Simulation summary

tetragonal Sn3ZnO4 (#99) | DFT-LDA | CBM effective mass 0.45 m0
tetragonal BaSrZr2O6 (#123), under uniaxial strain of +1.6% in the [001] direction | DFT (r2SCAN) | CBM effective mass 0.52 m0
trigonal Ga2PAs (#156) | DFT (PBE) | CBM effective mass 0.10 m0
tetragonal SrAl2ZrO6 (#121) | DFT (PBEsol) | CBM effective mass 1.33 m0
orthorhombic HfZr3Se8 (#38) | DFT (PBE) | CBM effective mass 0.57 m0
Al3PAs2 (Imm2), on the lattice of Ga3PAs2 | DFT (r2SCAN) (remark: doubtful) | CBM effective mass 0.32 m0
wurtzite MgO (P63mc), on the lattice of ZnO | PBE+D3(BJ) | CBM effective mass 0.35 m0
tetragonal CaMgTi2O6 (#121) | MS2 (remark: doubtful) | CBM effective mass 1.19 m0
tetragonal Sr2ZnN2 (#139), (100) in-plane biaxial strain of +2% | DFT (PBEsol) | CBM effective mass 0.30 m0
tetragonal Ga3Al2N5 (#119) | DFT (PBEsol) | CBM effective mass 0.23 m0
cubic BaTiO3 (Pm-3m), +1.2% biaxial strain in the (001) plane | DFT (PBEsol) | CBM effective mass 0.58 m0; vs measured: unstrained BaTiO3 (P4mm): electron mass 6.5 m_e
tetragonal GaInAl2N4 (#123), P = 8 GPa | PBE+D3 | CBM effective mass 0.27 m0
W2MoO9 (P-3m1) | DFT (PBE) (remark: doubtful: the gap is so narrow that the bands may be inverted) | CBM effective mass 0.21 m0
titanium dioxide(B) (#12), (001) in-plane biaxial strain of +3% | DFT (PBEsol) (remark: doubtful) | CBM effective mass 3.04 m0; vs measured: unstrained TiO2 (anatase, I41/amd): electron mass 1 m_e (smallest effective mass, slightly oxygen-deficient)
monoclinic GeSi11 (#8), (001) in-plane biaxial strain of +1.2% | DFT (PBE) | CBM effective mass 0.28 m0
tetragonal sodium gallium hydride (#137) | DFT (PBEsol) | CBM effective mass 0.42 m0
WMo3S8 (Imm2), +2.4% biaxial strain in the (010) plane, other dimensions held | PBE+D3(BJ) | CBM effective mass 0.62 m0
rhombohedral CsPd2O3 (#166) | DFT (PBEsol) | CBM effective mass 3.59 m0
orthorhombic Hf3TiO8 (#71) | DFT (PBEsol) (remark: doubtful) | CBM effective mass 1.35 m0
monoclinic GeSiO4 (#4), under uniaxial strain of -0.8% in the [001] direction | mBJ | CBM effective mass 0.73 m0
monoclinic ZrHf3O8 (#10) | vdW-DF-cx (remark: doubtful) | CBM effective mass 0.92 m0
orthorhombic PZO (#38) | DFT (PBE) | CBM effective mass 0.36 m0
hexagonal CdSnS2 (#187) | r²SCAN+rVV10 | CBM effective mass 0.25 m0
orthorhombic Mg5ZnO6 (#65), P = 4 GPa | PBEsol+D3(BJ) | CBM effective mass 0.33 m0
SiGe5N8 (I-4), +1% biaxial strain in the (001) plane | DFT (PBE) | CBM effective mass 0.23 m0
monoclinic In2GaAlO6 (#8), (001) in-plane biaxial strain of +3% | DFT (PBE) | CBM effective mass 0.21 m0
monoclinic TaVNb2O10 (#8) | vdW-DF-cx (remark: doubtful: the cells may differ in a second way, such as a distortion that only some of them made, so their differences needn't come from the stated change) | CBM effective mass 0.82 m0
orthorhombic Ag5Cl3Br2 (#71) | DFT (PBE) | CBM effective mass 0.23 m0
monoclinic Ga3InAlN5 (#8) | DFT (PBE) | CBM effective mass 0.30 m0
rhombohedral BaBeTe2 (#166) | GLLB-SC | CBM effective mass 0.39 m0
Mo2S3Se, 2D sheet | DFT (PBE) | CBM effective mass 0.50 m0
rhombohedral In2GaAl2N5 (#160) | DFT (PBEsol) | CBM effective mass 0.12 m0